First-principles data

- W(110)/amorphous Al2O3/W(110) with an excess of 6.2 O atoms nm⁻², O atom (bonded to 3 Al at 1.76 to 1.84 Å; 5.3 Å into the amorphous Al2O3 from the electrode's outer plane) in a stack: PBEsol ΔSCF on r²SCAN geometries (remark: atoms' shifts narrowly missed their lab check; one small model of the interface; the stack has a lower, rebuilt form; the shift's zero is unsure by a few tenths of an eV) O 1s CLS vs. mean BE in a-Al2O3 at 3–5.5 Å from the metal 0.23 eV, initial-state part of the O 1s XPS chemical shift, measured from the mean peak position 3–5.5 Å away from the metal in the amorphous Al2O3 -0.02 eV, final-state term of ΔEB(O 1s) relative to the mean line 3–5.5 Å from the metal in a-Al2O3 0.25 eV